First-principles data

Ca interstitial in hydrogenated amorphous silicon carbonitride (a-SiCN:H, 39 at.% H), mean over the most stable site of each cell by PBEsol on r2SCAN geometries (remark: not checked against measurements; the glass is a bond-switching model) -> transition level above valence band (+2/0) 1.43 eV
reaction chain-C6* → CCCCC* + C* on Al/Co-terminated CoAl(110), chain-C6: a chain of bare carbon atoms by RPBE//rev-vdW-DF2 -> activation barrier from the adsorbed reactant 1.78 eV
low-density amorphous InGaZnO₄ (5.24 g/cm³), O atom (bonded to 2 In and 1 Ga at 1.83 to 2.18 Å), pristine structure from quench run 4 by HSE06 on r2SCAN geometries (remark: such values missed their lab check; a learned potential made the glass) -> quadrupole coupling C_Q of ¹⁷O 5.50 MHz
clean (110) surface of tungsten, reaction Hf(NMe2)4 → C8H23HfN4* + H* (by C-H scission; Hf(NMe2)4 = tetrakis(dimethylamido)hafnium) at a full inhibitor layer of benzenethiol (bound by PhSH → C6H5* + S* + ½ H2; 2.0 per nm²), supercell area 1.48 nm², p_gas = 10 Pa by transition-state theory on rev-vdW-DF2//r2SCAN+rVV10 (remark: not checked against measurements; a product has no bond to the surface, and might desorb; an unconfirmed saddle; assumes that the H is carried off; with estimated vibrations) -> log10 of the net rate per site in s⁻¹, ignoring competing reactions (150 °C) -2.5, log10 of the net rate per site in s⁻¹, ignoring competing reactions (250 °C) -3.3, log10 of the net rate per site in s⁻¹, ignoring competing reactions (350 °C) -3.8
hydroxylated (-111) surface of monoclinic HfO₂ with 2.3 terminal OH/nm² and 2.3 bridging OH/nm², band of the Hf-O stretch of OH bonded to two Hf (mixed with the skeletal bend at Hf bonded to three Cl and three O; one mode per cell) at the reacting site before the step O-H* + O-HfCl3* → (O)2HfCl2* + HCl (earlier: HfCl4 binds at O-H and loses Cl as HCl), in-plane cell area of 1.3 nm² by DFT (PBEsol) -> mean length of the stretching bonds 2.143 Å
rutile SnO2 (P42/mnm), Ga on Sn's site, charge 0, spin 1/2, about C2v symmetry, nucleus: Sn with 6 O at 2.02 to 2.19 Å, 2.19 Å from the atom with the most spin, mean of 2 alike by PBEsol on HSE06 geometries (remark: the isotropic part lacks core polarization) -> isotropic ¹¹⁹Sn hyperfine coupling a 143 MHz, axial ¹¹⁹Sn hyperfine coupling b (A∥ = a + 2b) 3.97 MHz
amorphous InGaZnO_x (In/Ga/Zn molar ratio 1/2/1), H atom (neighbours Zn at 1.68 Å (which has 4 O), In at 1.82 Å (5 O); nearest O at 2.45 and 2.65 Å) at an O vacancy holding one H (charge 0; as H on metal; the missing O was bonded to 1 In, 1 Ga and 1 Zn; nearest metals In at 2.0 Å, Zn at 2.1 Å, Ga at 2.5 Å, Ga at 3.2 Å and Zn at 3.5 Å) by DFT (r2SCAN) (remark: a learned potential made the glass; this form is never the stable one in HSE06) -> net s spin on the atom (in its PAW sphere) 0.002 electrons
SiH₂(PH₃)(g) dissociating to SiH₂(g) and PH₃(g) by CCSD(T)//ωB97X-D3(BJ) (remark: not checked against measurements) -> bond dissociation energy at 0 K 0.94 eV
the gas-phase dissociation VO(NH2) → VO + NH2 by r2SCAN-D4//ωB97X-D3(BJ) (remark: not checked against measurements) -> bond dissociation energy at 0 K 3.17 eV
3C-silicon carbide, substitutional palladium impurity at the carbon site (PdC), [defect] = 1×10²⁰ cm⁻³, q = +2, ignoring scattering from mobile carriers by PBEsol (partly with r2SCAN force constants) + T-matrix and Boltzmann transport (remark: the same calculation in r2SCAN missed its lab check on dopants that give free carriers; the defect's scattering is probably a little low; may not be converged in the phonon mesh; from a small supercell, whose images affect the defect strongly) -> reduction of the lattice thermal conductivity at 300 K 61 %, added thermal resistivity at 300 K 3.3 m K/kW
gaseous Hf(MeCp)I3 by PBE0-D3(BJ) -> dipole moment 4.36 D, HOMO energy -7.18 eV, calculated HOMO-LUMO gap 5.01 eV, zero-point energy 300.4 kJ/mol, standard entropy at 298 K 508 J/(mol K), harmonic wavenumber of the strongest infrared band 842 cm-1
surface reaction SiH₂F(ads) → SiHF(ads) + H(ads) on C49-TiSi₂(021) with Si termination (lattice parameters a < c < b) by RPBE//rev-vdW-DF2 (remark: not checked against measurements) -> reaction energy (each species adsorbed separately) -0.19 eV
single Ru atom adsorbed on the Co(0001) surface at 1/4 ML O coverage by RPBE (remark: functionals disagree on its spin; the added element's arrangement is assumed) -> distance to the nearest O atom (at the easiest hop's saddle) 1.98 Å, height above the clean surface's outermost atom (at the easiest hop's saddle) 0.67 Å, Bader charge (at the easiest hop's saddle) 0.29 e, magnitude of its Hirshfeld spin moment (at the easiest hop's saddle) 1.78 μB
the gas-phase ion-pair formation e⁻ + HfCl3(OCH2CF3) → HfCl2(OCH2CF3)⁺ (rearranged) + Cl⁻ + e⁻ by PBE0-D3(BJ)//ωB97X-D3(BJ) (remark: not checked against measurements) -> thermochemical threshold energy at 0 K 8.42 eV
β-Si₃N₄(0001) slab terminated by 6.0 NH₂ and 6.0 NH per square nanometer of surface, Si atom (in F2Si; bonded to 2 F, and to N and Si of the surface) of reacted SiF2 (turned into F2H2NSi (with NH2 from the slab, on Si)), θ = 0.67 nm⁻² by PBEsol ΔSCF on r2SCAN+rVV10 geometries (remark: not checked against measurements; other products may be lower) -> core-level Si 2p3/2 binding-energy shift (relative to Si bonded to 2 F in gaseous SiF2) -4.36 eV
amorphous InGaZnO_x (In/Ga/Zn molar ratio 1/1/4), Zn atom (bonded to 4 O; to 5 O without the defect; 2.39 Å from the defect) at an O vacancy (charge +2; the missing O was bonded to 1 Ga and 3 Zn; nearest metals Zn at 2.2 Å, Zn at 2.4 Å, Ga at 2.4 Å, Zn at 2.6 Å and Ga at 3.1 Å) by LAK on r2SCAN geometries (remark: such values missed their lab check; a learned potential made the glass) -> quadrupole coupling C_Q of ⁶⁷Zn 34.8 MHz